{"compound": "2H-YCuO₂", "space_group": "P6₃/mmc", "system": "under 6 GPa", "method": "PBE", "volume change [%]": -4.697}
{"compound": "Si₅C₄Ge", "space_group": "P3m1", "system": "under 8 GPa", "method": "PBEsol", "volume change [%]": -7.742}
{"compound": "WSTe", "space_group": "R3m", "system": "under 2 GPa", "method": "PBE+D3(BJ)", "volume change [%]": -3.165}
{"compound": "Zr3Nb2C5", "space_group": "I4/mmm", "system": "at 10 GPa", "method": "PBE", "volume change [%]": -3.636}
{"compound": "Mg₂CdZnO₄", "space_group": "P4/mmm", "system": "under 6 GPa", "method": "PBEsol", "volume change [%]": -3.396}
{"compound": "NaBrF", "space_group": "I4/mmm", "system": "under 1.5 GPa", "method": "LDA", "volume change [%]": -3.659}
{"compound": "FeNi₃Si₂", "space_group": "P3̄m1", "system": "under 12 GPa", "method": "PBE", "volume change [%]": -5.222}
{"compound": "WCrP₂Cl₂", "space_group": "P6̄m2", "system": "under 1 GPa", "method": "rev-vdW-DF2", "volume change [%]": -1.641}
{"compound": "BeCe₂As₂Te", "space_group": "P6̄m2", "system": "under 6 GPa", "method": "PBEsol", "volume change [%]": -10.85}
{"compound": "LaScO₃ (lanthanum scandium oxide)", "space_group": "P3m1", "system": "under 8 GPa", "method": "r2SCAN", "volume change [%]": -5.529}
{"compound": "Ag₂CoAl", "space_group": "P4/mmm", "system": "under 4 GPa", "method": "PBEsol", "volume change [%]": -2.496}
{"compound": "CdSiNSb", "space_group": "P3m1", "system": "under 1 GPa", "method": "r2SCAN", "volume change [%]": -1.360}
{"compound": "KLaCr₂O₆", "space_group": "P4/mmm", "system": "under 2 GPa", "method": "PBE", "volume change [%]": -1.111}
{"compound": "V₂MoS₆", "space_group": "P4₂/mnm", "system": "under 10 GPa", "method": "r2SCAN", "volume change [%]": -7.104}
{"compound": "Hf₂Nb₂TiC₅", "space_group": "I4mm", "system": "under 6 GPa", "method": "PBEsol", "volume change [%]": -2.031}
{"compound": "Cu2PbTiO4", "space_group": "I-4m2", "system": "at 5 GPa", "method": "PBE", "volume change [%]": -3.987}